Simulation summary

| formula | space group | theory | bulk modulus B [GPa] |
|---|---|---|---|
| Ni2CoAl4 | P4/mmm | PBEsol | 148 |